First-principles data

crystal & symmetry & case & functional & result \\
\hline
SrGaAlSe4 & P4/nbm, #125 & at T = 600 K & r2SCAN+rVV10 & lattice thermal conductivity (a) 1.0 W/(m K); lattice thermal conductivity (b) 1.0 W/(m K); lattice thermal conductivity (c) 2.2 W/(m K) \\
Zr2Ni2GaSb & I-42d & electrons & HSE06 with spin–orbit coupling & Seebeck coefficient at 300 K (doping 1e+18 per cm³) -521 μV/K; Seebeck coefficient at 300 K (doping 1e+19 per cm³) -328 μV/K; Seebeck coefficient at 300 K (doping 1e+20 per cm³) -157 μV/K; Seebeck coefficient at 300 K (doping 1e+21 per cm³) -38 μV/K \\
Ni$_2$LiP$_3$O$_{10}$ & P2$_1$/m & at a temperature of 300 K & r2SCAN+U & lattice thermal conductivity within one 100 nm grain (a) 3.8 W/(m K); lattice thermal conductivity within one 100 nm grain (b) 3.2 W/(m K); lattice thermal conductivity within one 100 nm grain (c) 4.2 W/(m K) \\
CrAlInF$_6$ & C2 & at a temperature of 300 K & r2SCAN+U & frequency below which heat is carried in 100 nm grains (50%) 58 cm-1; frequency below which heat is carried in 100 nm grains (90%) 392 cm-1 \\